formula, case, functional, remark, result
GaAlAs2 (P-4m2) with Mg on 6.25% of the Ga sites (6.8×10²⁰ cm⁻³), "ordered alloy, periodic array of neutral dopants, at the undoped r2SCAN lattice, no spin-orbit coupling", DFT (r2SCAN), not checked against measurements, "root-mean-square matrix element for hole scattering by dopants, multiplied by the cell volume, at wavevector transfer 0.55 Å⁻¹ and 0.21 eV from the band edge 9 eV Å³"
"C-doped InSb (F-43m, 9.0×10²⁰ cm⁻³, 6.25% of Sb sites substituted)", "periodic array of neutral dopants, at the undoped r2SCAN+rVV10 lattice, no spin-orbit coupling", LAK on r2SCAN geometries, not checked against measurements; the doped cell's gap is inverted, "root-mean-square matrix element for hole scattering by dopants, multiplied by the cell volume, at wavevector transfer 0.68 Å⁻¹ and 0.27 eV from the band edge 91 eV Å³"
"GaAlAs₂:C (P-4m2, [C] = 6.8×10²⁰ cm⁻³, 3.12% of As sites)", "ordered alloy, periodic array of neutral dopants, at the undoped r2SCAN lattice, no spin-orbit coupling", DFT (r2SCAN), not checked against measurements, "root-mean-square matrix element for hole scattering by dopants, multiplied by the cell volume, at wavevector transfer 0.55 Å⁻¹ and 0.21 eV from the band edge 53 eV Å³"
"Si₃Ge:Be (P-4m2, [Be] = 7.5×10²⁰ cm⁻³, 6.25% of Ge sites)", "ordered alloy, periodic array of neutral dopants, at the undoped r2SCAN lattice, no spin-orbit coupling", LAK on r2SCAN geometries, not checked against measurements, "root-mean-square matrix element for hole scattering by dopants, multiplied by the cell volume, at wavevector transfer 0.57 Å⁻¹ and 0.32 eV from the band edge 120 eV Å³"